[SevenNet-0 (machine-learned potential)] HfIr4Al3 in P4/mmm, neutral point defect v(Hf), pure-element reservoirs, 32-atom supercell: formation energy = 2.7 eV
[HSE06] InSiS3, neutral point defect v(In) in a sheet, pure-element reservoirs, 30-atom supercell (remark: doubtful: it includes the strain energy of another functional's geometry): formation energy = 2.2 eV
[r2SCAN] In5Sn in R32, neutral point defect v(In) (next to 9 In and 3 Sn), 24-atom simulation cell, Sn-rich chemical potentials: formation energy = 0.3 eV
[r2SCAN+rVV10] YTaCo4B4 in P4/mmm, neutral point defect v(B) (5-fold site), pure-element reservoirs, 40-atom supercell (remark: doubtful: it includes the strain energy of another functional's geometry): formation energy = 3.3 eV
[PBEsol] InGaAl4P6 in P3m1, neutral point defect v(P) (site 6 of 6), pure-element reservoirs, 36-atom supercell: formation energy = 3.7 eV
[optB88-vdW] In5Te2SeS2 in C2/m, neutral point defect Se(Te), pure-element reservoirs, 30-atom supercell (remark: doubtful: it includes the strain energy of another functional's geometry): formation energy = -0.5 eV
[MS1] CdHg2Te3 in P3m1, neutral point defect Li(i), pure-element reservoirs, 36-atom supercell (remark: doubtful: it includes the strain energy of another functional's geometry): formation energy = -0.8 eV
[r2SCAN] Sc3PdCu8 in P3m1, neutral point defect v(Sc) (next to 12 Cu, 1 Pd and 3 Sc), pure-element reservoirs, 36-atom supercell: formation energy = 2.4 eV
[r2SCAN] Ir3Al4 in R-3m, neutral point defect v(Al) (13-fold site), 28-atom simulation cell, Al-rich chemical potentials: formation energy = 3.6 eV
[r2SCAN] SnSi3C2Ge2 in Fmm2, neutral point defect Ge(Sn), pure-element reservoirs, 32-atom supercell (remark: doubtful: the cells may differ in a second way, such as a distortion that only some of them made, so their differences needn't come from the stated change): formation energy = -0.3 eV
[PBEsol] BaBiO3 in R3, neutral Bi vacancy (site 1 of 2), 30-atom cell, from the pure elements: formation energy = 6.4 eV
[HSE06] Hg7Se2Te5 in Cm, neutral Hg-on-Te antisite (site 4 of 5), 42-atom cell, from the pure elements (remark: doubtful: it includes the strain energy of another functional's geometry): formation energy = 2.1 eV
[r2SCAN] Ti4Co3Pd in R-3m, neutral Pd vacancy, 32-atom cell, from the pure elements (remark: doubtful): formation energy = 1.7 eV
[optB88-vdW] ZrBi in P4/nmm, neutral point defect Bi(i), 32-atom simulation cell, Zr-rich chemical potentials (remark: doubtful: it includes the strain energy of another functional's geometry): formation energy = 7.0 eV
[r2SCAN] Y2CuCo3Ge4 in P-4m2, neutral point defect v(Co) (5-fold site), pure-element reservoirs, 30-atom supercell (remark: doubtful): formation energy = 0.2 eV
[MACE-MPA-0 (machine-learned potential)] Cs2AuAs in Cmcm, neutral point defect v(Cs), pure-element reservoirs, 32-atom supercell (remark: doubtful: it relaxed to a cell whose proportions differ from the given one's by over 8%): formation energy = 0.6 eV
[HSE06] CaNi4Sb2 in P4_2/mnm, neutral point defect v(Ca), pure-element reservoirs, 28-atom supercell (remark: doubtful: it includes the strain energy of another functional's geometry): formation energy = 2.1 eV
[HSE06] VNi2Si3 in P-4m2, neutral point defect C(i), pure-element reservoirs, 24-atom supercell (remark: doubtful: it includes the strain energy of another functional's geometry): formation energy = 1.4 eV
[MS-PBEl] Fr2HgF6 in Fm-3m, neutral point defect Hg(i), pure-element reservoirs, 36-atom supercell (remark: doubtful: it includes the strain energy of another functional's geometry): formation energy = -4.8 eV
[OFR2] Y3Zr3TaN8 in R-3m, neutral point defect Y(i), pure-element reservoirs, 60-atom supercell (remark: doubtful: it includes the strain energy of another functional's geometry): formation energy = -3.5 eV
[r2SCAN] Nb3Sb in Pm-3n, neutral Sb-on-Nb antisite, 32-atom cell, Sb-rich: formation energy = 1.9 eV
[SevenNet-0 (machine-learned potential)] CaCu6Si2 in P4/mmm, neutral point defect Cu(Si), pure-element reservoirs, 36-atom supercell: formation energy = 0.5 eV
[r2SCAN+D3(BJ)] Ba2CdBi2 in Cmc2_1, neutral point defect v(Ba) (7-fold site), pure-element reservoirs, 30-atom supercell: formation energy = 4.1 eV
[PET-OMat-S+D3(BJ) (machine-learned potential)] GaAlTeSe in P3m1, neutral point defect v(Al) (site 3 of 4), pure-element reservoirs, 48-atom supercell: formation energy = 1.9 eV
[r2SCAN] In7PAsSb5 in P1, neutral point defect v(In) (site 2 of 7), pure-element reservoirs, 28-atom supercell: formation energy = 2.9 eV
[r2SCAN] Sc2Cu2Bi in P4/mbm, neutral point defect v(Bi), pure-element reservoirs, 30-atom supercell: formation energy = 2.6 eV
[r2SCAN] NbAu2Zn3 in P4/mmm, neutral point defect v(Zn) (next to 8 Au and 4 Zn), pure-element reservoirs, 24-atom supercell: formation energy = 0.6 eV
[r2SCAN] Ca2MgPt4Sn3 in P-4m2, neutral point defect Sn(Ca), pure-element reservoirs, 30-atom supercell: formation energy = 2.7 eV
[rev-vdW-DF2] Pd9Cu2Bi in P4/mmm, neutral point defect v(Pd) (site 2 of 4), pure-element reservoirs, 24-atom supercell (remark: doubtful: it includes the strain energy of another functional's geometry): formation energy = 1.2 eV
[r2SCAN+D3(BJ)] Hf2Te3 in R-3, neutral point defect v(Hf) (8-fold site), 30-atom simulation cell, Te-rich chemical potentials (remark: doubtful: it includes the strain energy of another functional's geometry): formation energy = -2.1 eV
[PBEsol] AgIn in P6/mmm, neutral Ag-on-In antisite (site 1 of 2), 36-atom cell, In-rich: formation energy = 0.5 eV
[PET-OMat-S (machine-learned potential)] Ti3MnRh4 in P4/mmm, neutral point defect v(Ti) (next to 8 Rh and 6 Ti), pure-element reservoirs, 32-atom supercell (remark: not the ground state): formation energy = 1.7 eV